## amorphous InGaZnO4 cooled from the melt at 3 K/ps, O atom (bonded to 3 Ga; 3.53 Å from the defect) at interstitial H (charge -1; as a hydroxyl; nearest metals Zn at 2.4 Å, Ga at 2.5 Å, In at 2.6 Å, In at 2.7 Å and Zn at 3.0 Å)
HSE06 on r2SCAN geometries results
remark: such values missed their lab check; a learned potential made the glass; it may ionize in a larger cell; metals trap two of the electrons, and in HSE06 such forms are almost never as stable as charge +1; includes a lasting rearrangement of the glass
C_Q (e²qQ/h) of ¹⁷O: 4.60 MHz